hexagonal Na<sub>4</sub>Al<sub>3</sub>Si<sub>3</sub>O<sub>12</sub>Cl (P6<sub>3</sub>)
functional: r²SCAN
maximum longitudinal piezoelectric stress coefficient: 0.17 C/m²
highest longitudinal piezoelectric charge constant: 2.1 pC/N
maximum longitudinal piezoelectric voltage coefficient: 52.2 mV m/N
largest shear component of the piezoelectric tensor d<sub>ij</sub>: 4.5 pC/N
hydrostatic piezoelectric coefficient d<sub>h</sub>: 1.6 pC/N
maximum electromechanical coupling coefficient k_t²: 0.7 %

orthorhombic aluminium oxyhydroxide (Pmn2<sub>1</sub>)
functional: r²SCAN
maximum longitudinal piezoelectric stress coefficient: 2.11 C/m²
highest longitudinal piezoelectric charge constant: 5.3 pC/N
maximum longitudinal piezoelectric voltage coefficient: 46.6 mV m/N
largest shear component of the piezoelectric tensor d<sub>ij</sub>: 4.8 pC/N
hydrostatic piezoelectric coefficient d<sub>h</sub>: 6.9 pC/N
maximum electromechanical coupling coefficient k_t²: 9.9 %

monoclinic molybdenum difluoride dioxide (Cc)
functional: r²SCAN
maximum longitudinal piezoelectric stress coefficient: 0.95 C/m²
highest longitudinal piezoelectric charge constant: 24.3 pC/N
maximum longitudinal piezoelectric voltage coefficient: 285.7 mV m/N
largest shear component of the piezoelectric tensor d<sub>ij</sub>: 40.8 pC/N
hydrostatic piezoelectric coefficient d<sub>h</sub>: 18.9 pC/N
maximum electromechanical coupling coefficient k_t²: 29.8 %

KAlSiS4 (I-4)
functional: LDA
maximum longitudinal piezoelectric stress coefficient: 0.26 C/m²
highest longitudinal piezoelectric charge constant: 8.1 pC/N
maximum longitudinal piezoelectric voltage coefficient: 124.5 mV m/N
largest shear component of the piezoelectric tensor d<sub>ij</sub>: 17.4 pC/N
hydrostatic piezoelectric coefficient d<sub>h</sub>: 0.0 pC/N
maximum electromechanical coupling coefficient k_t²: 2.3 %